gas-phase ligand exchange NiCp2 + AlH3 → NiHCp + AlH2Cp; ωB97M-V//ωB97X-D3(BJ); Eckart tunneling correction factor for the highest transition state at 100 °C 1; Eckart tunneling correction factor for the highest transition state at 200 °C 1; Eckart tunneling correction factor for the highest transition state at 300 °C 1; Eckart tunneling correction factor for the highest transition state at 400 °C 1
gaseous InMe(OAc), name: (acetato)(methyl)indium; ωB97M-V//ωB97X-D3(BJ); In 5s weight in the hole orbital created by vertical ionization 33 %; In 5p weight in the hole orbital created by vertical ionization 31 %; C 2p weight in the hole orbital created by vertical ionization 19 %; O 2p weight in the hole orbital created by vertical ionization 7 %; contribution from outside the free atoms' occupied shells to the orbital emptied by vertical ionisation 6 %; rms radius of the orbital vacated by ionization without geometry relaxation 2.0 Å